Simulation summary

| Formula | Symmetry | System | Method | Remark | Result |
|---|---|---|---|---|---|
| PdCs$_{2}$Sb$_{2}$(010) surface | Cmcm | Cs termination above CsSb$_{2}$, from the bulk band edges | r2SCAN+rVV10 | - | CBM depth below vacuum 1.56 eV |
| Si$_{2}$ON$_{2}$ | Cmc2$_{1}$ | substitutional B impurity at the Si site | HSE | further charges may be stable | ZPL position for electron capture by a center of charge 0 5.53 eV; Franck–Condon relaxation energy on electron trapping by the 0 charge state 1.04 eV; average phonon energy for electron capture in charge state 0 103 meV; lower limit of the Huang-Rhys parameter for electron capture at q = 0 10.1; classical electron capture barrier ΔE$_{b}$ (initial charge 0) 4.84 eV; luminescence band maximum for radiative capture of an electron by the defect with charge 0 4.49 eV |
| Ni$_{2}$BaP$_{2}$(101) surface | I4/mmm | P termination above Ni | r²SCAN | - | vacuum work function 4.14 eV |
| CdSnF6 | R-3 | Sn on Cd's site | r2SCAN with HSE06 band edges | further charges may be stable | transition level ε(2+/0) measured from the VBM 4.07 eV; transition level ε(2+/0) measured down from the CBM 2.18 eV |
| h-BN | P6$_{3}$/mmc | N-on-B antisite defect next to a substitutional C impurity at the B site | HSE | some electrons of C_B–N_B(-2) may be the host's own; the host may rearrange around N_B(-1) | complex binding energy (> 0 is attractive) for (C$_{\mathrm{B}}$-N$_{\mathrm{B}}$)$^{2-}$ from C$_{\mathrm{B}}^{1-}$ + N$_{\mathrm{B}}^{1-}$ 1.84 eV |
| Sc$_{2}$S$_{3}$ | C2/m | substitutional P impurity at the S site, Wyckoff 8j, x = 0.25, y = 0.34, z = 0.76 | r2SCAN with HSE06 band edges | - | number of singly occupied orbitals in the +3 charge state 0.00; number of singly occupied orbitals in the +1 charge state 0.00; number of singly occupied orbitals in the 0 charge state 1; number of singly occupied orbitals in the -1 charge state 0.00 |
| MnCo$_{3}$La$_{4}$O$_{12}$ | P$\bar{1}$ | - | r²SCAN | - | ΔH$_{f}$ -2.69 eV atom⁻¹ |
| Cd$_{3}$MgTe$_{4}$ | P$\bar{4}$3m | missing Mg atom | r2SCAN+rVV10 with HSE06 band edges | further charges may be stable | transition level ε(1-/2-) measured from the VBM 0.88 eV; transition level ε(1-/2-) measured down from the CBM 1.12 eV |